First-principles data

We ran PBEsol on HSE06 geometries on Ti substituting for Si in 4H-silicon carbide (4H polytype, charge -1, spin 1/2, on the quasi-cubic site of Si, about C1 symmetry, nucleus: Si with 4 C at 1.84 to 1.90 Å, 3.18 Å from the atom with the most spin, the higher in isotropic coupling's size of 2 such) (remark: not fully relaxed; sensitive to the k-mesh; rough, as it's sensitive to the k-mesh; the isotropic part lacks core polarization) and found that its ²⁹Si isotropic hyperfine coupling constant is -36.6 MHz and its b(²⁹Si) (A∥ = a + 2b) is -1.49 MHz.
When a substitutional Cu dopant in silicon-I (charge +1, spin 1, about C3v symmetry, nucleus: Si with 4 Si at 2.35 to 2.39 Å, 3.87 Å from the atom with the most spin, mean of 3 alike) is calculated with PBEsol on HSE06 geometries (remark: the ground state is unsure; the isotropic part lacks core polarization), the ²⁹Si isotropic hyperfine coupling constant is -2.73 MHz and the b(²⁹Si) (A∥ = a + 2b) is -1.23 MHz.
We ran HSE06 on Sb substituting for N in β-silicon nitride (charge +1, spin 1/2, on the N site with 3 Si at a mean 1.74 Å, about Cs symmetry, nucleus: Si with 3 N at 1.72 to 1.77 Å and 1 Sb at 2.41 Å, 2.41 Å from the atom with the most spin, mean of 2 alike) (remark: this charge is never the stable one; the isotropic part lacks core polarization) and found that its ²⁹Si isotropic hyperfine coupling constant is 8.28 MHz and its b(²⁹Si) (A∥ = a + 2b) is -1.73 MHz.